Compound  Symmetry  Case  Method  Remark  Result
c-diindium trioxide  -  pair made of substitutional Ga on the In site and substitutional Ga on the In site, charge +1, spin 1/2, on the In site with 6 O at a mean 2.18 Å and the In site with 6 O at a mean 2.19 Å, about C1 symmetry, nucleus: O with 1 Ga at 2.08 Å and 2 In at 2.19 to 2.31 Å, with the most spin  r2SCAN on HSE06 geometries  -  eQV_zz/h at the ¹⁷O nucleus -11.0 MHz; spin density integrated over the atom's Voronoi cell 0.737 electrons
monoclinic hafnium(IV) oxide  P21/c, No. 14  pair made of substitutional Sc on the Hf site and substitutional Ta on the Hf site, charge -1, spin 1/2, about C1 symmetry, nucleus: O with 3 Hf at 2.13 to 2.25 Å and 1 Ta at 2.18 Å, 2.18 Å from the atom with the most spin  DD-PBE0 on HSE06 geometries  the sign means little, as η is near 1  eQV_zz/h at the ¹⁷O nucleus 1.07 MHz